Computed values

Crystal	Case	Theory	Remark	Result
aminated monoclinic HfO2(001), with 3.8 bridging NH2 and 3.8 bridging OH per nm², then modified (added HF: 5.7 per nm²)	recoil ejection of F from the surface, F coordinated to 1 Hf of the surface and sitting 2.32 Å below the top atom, one run after a 8.616 eV kick straight out along the normal, lateral cell area 1.06 nm², 0 K	r2SCAN molecular dynamics	the fragment may still share charge with the slab where its flight was stopped	displacement of F along the outward surface normal after 47.23 fs 3.58 angstrom; displacement of F along the outward surface normal after 54.31 fs 4.02 angstrom; displacement of F along the outward surface normal after 63.16 fs 4.56 angstrom; displacement of F along the outward surface normal after 70.66 fs 5.00 angstrom; displacement of F along the outward surface normal after 79.66 fs 5.51 angstrom
initially clean W(110) with 21.2 F atoms added per nm²	recoil ejection of F from the surface, 6.779 eV F recoil perpendicular to and away from the surface, outermost site, 1 F–W surface bond, cell area 0.85 nm², 0 K, one run	r2SCAN molecular dynamics	-	displacement of F along the outward surface normal after 6.86 fs 0.53 angstrom; displacement of F along the outward surface normal after 15.55 fs 1.06 angstrom; displacement of F along the outward surface normal after 27.18 fs 1.58 angstrom; displacement of F along the outward surface normal after 39.39 fs 2.02 angstrom; displacement of F along the outward surface normal after 56.79 fs 2.55 angstrom